Crystal	Symmetry	Case	Functional	Remark	Result
orthorhombic ordered W0.1875Mo0.8125	Amm2, #38	neutral antisite molybdenum on the tungsten sublattice (MoW) (next to 7 Mo and 1 W), 32-atom supercell, Mo-rich conditions	GGA-PBEsol	-	defect formation energy -0.01 eV
trigonal Hf4ZrSe6Te4	P3m1, #156	neutral missing tellurium atom (VTe) (site 3 of 4), periodic cell with 45 atoms	r²SCAN+D3(BJ)	-	density of states N(E) averaged over approximately E_F ± 0.4 eV 0.272 states/eV per atom
Ba2V3O9	P21	Y substituting for V (site 1 of 3), 1 in 6	MGGAC	-	total spin magnetic moment of the cell 0.021 μB; maximum site-projected spin moment 0.002 μB
monoclinic LaTlInBiSe4	P2/m, #10	-	r²SCAN	-	effective mass of electrons 0.21 m₀
hexagonal Hf6NiSi2	P-62m, #189	aluminum-for-silicon substitution (AlSi), sublattice concentration 1/6	HSE	-	density of states N(E) averaged over approximately E_F ± 0.4 eV 0.592 states/eV per atom
cubic Cs2MnCl6	Fm-3m, #225	-	DSH	-	calculated energy gap between occupied and unoccupied states 3.238 eV; maximum site-projected spin moment 3.903 μB
MgNbCo2	Fm-3m	(110) surface, 10.6 Å film	GGA-PBEsol	-	density of states N(E) averaged over approximately E_F ± 0.2 eV 0.760 states/eV per atom; maximum site-projected spin moment 0.000 μB
Ca2LaAlN	P4/mmm	-	HSE	-	density of states N(E) averaged over approximately E_F ± 0.4 eV 0.624 states/eV per atom
orthorhombic cadmium stannate	-	Re-for-Sn substitution, 1 in 4	mTASK	-	total spin magnetic moment of the cell 3 μB
monoclinic Ga3Al3PAs5	Pm, #6	neutral missing gallium atom (VGa) (next to 3 As and 1 P), relative to the pure elements, supercell of 24 atoms	MACE-MPA-0 (machine-learned potential)	-	defect formation energy 3.06 eV
tetragonal Ba3LaAu4	P4/mmm, #123	gallium-for-gold substitution (GaAu) (8-fold site), sublattice concentration 1/16	r²SCAN	-	a-axis lattice constant 3.927 Å; unit-cell edge length c 15.87 Å; average distance from the dopant site to its 8 nearest neighbors 3.439 Å; change in cell volume per atom 0.499 %
monoclinic Hg2MgZn3SSe5	Cm, #8	-	PET-OMAD-S (machine-learned potential)	-	Hill-averaged shear modulus G_H 19.67 GPa; VRH-averaged elastic modulus E 52.85 GPa; highest zone-center phonon frequency of the computed cell 342.0 cm⁻¹; enthalpy of mixing ΔH_mix from the Cm end members Hg2Zn4SSe5 and Hg2Mg4SSe5 1.092 meV/atom; ν_H 0.344; polycrystalline longitudinal sound velocity 3.725 km s⁻¹
orthorhombic Ba3HfTi2O9	Amm2, #38	-	GGA-PBEsol	-	K_0 140 GPa
CaTi2O4	Cmcm	Ta substituting for Ti, 1 in 12	r²SCAN+SOC	-	density of states N(E) averaged over approximately E_F ± 0.4 eV 0.416 states/eV per atom
orthorhombic InAlPAs	Pmn2_1, #31	(100) face, 8.2 Å thick film	r²SCAN	-	electron affinity 3.92 eV
La3Co2Ga3	C2/m	(010) surface, 10.9 Å film	rMS-RPBEl	doubtful: it includes the strain energy of another functional's geometry	surface formation energy 1.30 J m-2